cinnabar (HgS)
functional: DD-RSH-CAM with spin-orbit coupling
theoretical minimum direct energy gap less the fundamental gap with the dielectric-dependent range-separated hybrid DD-RSH-CAM: 0.07 eV

orthorhombic Ga8P6Se2S (#20)
functional: DD-RSH-CAM with spin-orbit coupling
theoretical minimum direct energy gap less the fundamental gap with the dielectric-dependent range-separated hybrid DD-RSH-CAM: 0.00 eV

Fr2NaAsI6 (Fm-3m)
functional: DD-RSH-CAM with spin-orbit coupling
theoretical minimum direct energy gap less the fundamental gap with the dielectric-dependent range-separated hybrid DD-RSH-CAM: 0.23 eV

orthorhombic cesium silver bromide CsAgBr2 (#63)
functional: DD-RSH-CAM with spin-orbit coupling
theoretical minimum direct energy gap less the fundamental gap with the dielectric-dependent range-separated hybrid DD-RSH-CAM: 0.40 eV

cubic Rb2TeI6
functional: DD-RSH-CAM with spin-orbit coupling
theoretical minimum direct energy gap less the fundamental gap with the dielectric-dependent range-separated hybrid DD-RSH-CAM: 0.30 eV

trigonal zinc gallium selenide ZnGaSe2 (#156)
functional: DD-RSH-CAM with spin-orbit coupling
theoretical minimum direct energy gap less the fundamental gap with the dielectric-dependent range-separated hybrid DD-RSH-CAM: 0.00 eV

tetragonal Cd2PI (#122)
functional: DD-RSH-CAM with spin-orbit coupling
theoretical minimum direct energy gap less the fundamental gap with the dielectric-dependent range-separated hybrid DD-RSH-CAM: 0.00 eV

tetragonal calcium magnesium germanide CaMgGe (#129)
functional: DD-RSH-CAM with spin-orbit coupling
theoretical minimum direct energy gap less the fundamental gap with the dielectric-dependent range-separated hybrid DD-RSH-CAM: 0.08 eV

orthorhombic rubidium hydride RbH (#63)
functional: DD-RSH-CAM with spin-orbit coupling
theoretical minimum direct energy gap less the fundamental gap with the dielectric-dependent range-separated hybrid DD-RSH-CAM: 0.21 eV

cubic Ti(SeO3)2 (#205)
functional: DD-RSH-CAM with spin-orbit coupling
theoretical minimum direct energy gap less the fundamental gap with the dielectric-dependent range-separated hybrid DD-RSH-CAM: 0.00 eV

trigonal copper zirconium chloride Cu2ZrCl6 (#147)
functional: DD-RSH-CAM with spin-orbit coupling
theoretical minimum direct energy gap less the fundamental gap with the dielectric-dependent range-separated hybrid DD-RSH-CAM: 0.21 eV

rhombohedral NaGeH(OH) (#166)
functional: DD-RSH-CAM with spin-orbit coupling
theoretical minimum direct energy gap less the fundamental gap with the dielectric-dependent range-separated hybrid DD-RSH-CAM: 0.00 eV

tetragonal ZnBe(SeCN)4 (#81)
functional: DD-RSH-CAM with spin-orbit coupling
theoretical minimum direct energy gap less the fundamental gap with the dielectric-dependent range-separated hybrid DD-RSH-CAM: 0.10 eV

orthorhombic lithium calcium arsenide LiCaAs (#62)
functional: DD-RSH-CAM with spin-orbit coupling
theoretical minimum direct energy gap less the fundamental gap with the dielectric-dependent range-separated hybrid DD-RSH-CAM: 0.00 eV

orthorhombic sodium silver iodide NaAgI2 (#31)
functional: DD-RSH-CAM with spin-orbit coupling
theoretical minimum direct energy gap less the fundamental gap with the dielectric-dependent range-separated hybrid DD-RSH-CAM: 0.00 eV

tetragonal KNa2BP2 (#136)
functional: DD-RSH-CAM
theoretical minimum direct energy gap less the fundamental gap with the dielectric-dependent range-separated hybrid DD-RSH-CAM: 0.34 eV

rhombohedral ZnIn2S4 (R3m)
functional: DD-RSH-CAM with spin-orbit coupling
theoretical minimum direct energy gap less the fundamental gap with the dielectric-dependent range-separated hybrid DD-RSH-CAM: 0.00 eV

Na2GeSe3 (Cmc21)
functional: DD-RSH-CAM with spin-orbit coupling
theoretical minimum direct energy gap less the fundamental gap with the dielectric-dependent range-separated hybrid DD-RSH-CAM: 0.00 eV

NaSH (R3m)
functional: DD-RSH-CAM
theoretical minimum direct energy gap less the fundamental gap with the dielectric-dependent range-separated hybrid DD-RSH-CAM: 0.00 eV

hexagonal potassium copper selenide KCuSe (#194)
functional: DD-RSH-CAM with spin-orbit coupling
theoretical minimum direct energy gap less the fundamental gap with the dielectric-dependent range-separated hybrid DD-RSH-CAM: 0.00 eV

cubic RbICl2 (#205)
functional: DD-RSH-CAM with spin-orbit coupling
theoretical minimum direct energy gap less the fundamental gap with the dielectric-dependent range-separated hybrid DD-RSH-CAM: 0.05 eV

tetragonal lithium aluminum iodide LiAlI4 (#82)
functional: DD-RSH-CAM with spin-orbit coupling
theoretical minimum direct energy gap less the fundamental gap with the dielectric-dependent range-separated hybrid DD-RSH-CAM: 0.11 eV

orthorhombic cesium bismuth fluoride CsBi2F7 (#35)
functional: DD-RSH-CAM with spin-orbit coupling
theoretical minimum direct energy gap less the fundamental gap with the dielectric-dependent range-separated hybrid DD-RSH-CAM: 0.07 eV

paraelectric BaAl2O4
functional: DD-RSH-CAM with spin-orbit coupling
theoretical minimum direct energy gap less the fundamental gap with the dielectric-dependent range-separated hybrid DD-RSH-CAM: 0.15 eV

InSn2Br5 (I4/mcm)
functional: DD-RSH-CAM with spin-orbit coupling
theoretical minimum direct energy gap less the fundamental gap with the dielectric-dependent range-separated hybrid DD-RSH-CAM: 0.10 eV

RbHTe (Pmc21)
functional: DD-RSH-CAM with spin-orbit coupling
theoretical minimum direct energy gap less the fundamental gap with the dielectric-dependent range-separated hybrid DD-RSH-CAM: 0.00 eV

Ge2TeSe (Cm)
functional: DD-RSH-CAM with spin-orbit coupling
theoretical minimum direct energy gap less the fundamental gap with the dielectric-dependent range-separated hybrid DD-RSH-CAM: 0.06 eV

Na3Ga5S6 (C2/m)
functional: DD-RSH-CAM with spin-orbit coupling
theoretical minimum direct energy gap less the fundamental gap with the dielectric-dependent range-separated hybrid DD-RSH-CAM: 0.05 eV

NaCl-type NaI
functional: DD-RSH-CAM with spin-orbit coupling
theoretical minimum direct energy gap less the fundamental gap with the dielectric-dependent range-separated hybrid DD-RSH-CAM: 0.00 eV

triclinic Hg3In2Se5I2 (#1)
functional: DD-RSH-CAM with spin-orbit coupling
theoretical minimum direct energy gap less the fundamental gap with the dielectric-dependent range-separated hybrid DD-RSH-CAM: 0.00 eV

GaSe (P-3m1)
functional: DD-RSH-CAM with spin-orbit coupling
theoretical minimum direct energy gap less the fundamental gap with the dielectric-dependent range-separated hybrid DD-RSH-CAM: 0.00 eV

rhombohedral Na2GeTeO6 (#146)
functional: DD-RSH-CAM with spin-orbit coupling
theoretical minimum direct energy gap less the fundamental gap with the dielectric-dependent range-separated hybrid DD-RSH-CAM: 0.11 eV